[HSE] Zn2OSe [I-42d], S_{Se}, on 1 of 8 sublattice sites (remark: doubtful: it includes the strain energy of another functional's geometry): substitution energy = -0.24 eV
[r²SCAN] TaWN [P4/nmm], Sb substituting for Ta, 1 in 8: density of states within about 0.4 eV of the Fermi level = 0.248 states/eV per atom
[r²SCAN] SnLa2MgO6 [R-3], Ba_{La}, on 1 of 6 sublattice sites: substitution energy = 4.15 eV
[optPBE-vdW] CoRu5Nb4 [C2/m], (1 1 0) face, 11.9 Å thick film: calculated band gap = 0.00 eV
[WC] BiLaMgBaO5 [Imm2] (remark: doubtful): mean electron mass = 1.05 m_e
[MACE-MPA-0 (machine-learned potential)] Pd9Ca2Sb4 [P-3m1], V_{Pd}[0] (next to 3 Ca, 5 Pd and 3 Sb), vs. pure elements, 45 atoms/cell: defect formation energy = 0.18 eV
[r²SCAN] V8Al4CN3 [P-3m1]: energy of formation = -0.82 eV/atom
[LC-ωPBE] CrCaF6 [R-3], V_{F}[0], 32 atoms per supercell (remark: doubtful): calculated widest gap near the Fermi level = 6.890 eV